DFT (r2SCAN) run on L11 CuPt finished: average volume per atom = 13.6 Å^3/atom